Calculated properties

Crystal; Space group; System; Method; Result
Ge4S2SeTe; I-4m2; -; MACE-MPA-0 (machine-learned potential); cell volume per atom 22.6 Å^3/atom
GeSiO₄; P6̄m2; -; HSE06@PBE; calculated minimum vertical band gap 5.825 eV
AlScLa₂O₆; R3̄; +1.6% biaxial strain in the (0001) plane, other dimensions held; SCAN; m_e* 2.34 mₑ
Zn₃HgS₄; P3m1; +2.25% shear strain between [1-100] and [11-20]; r2SCAN; m_e* 0.17 mₑ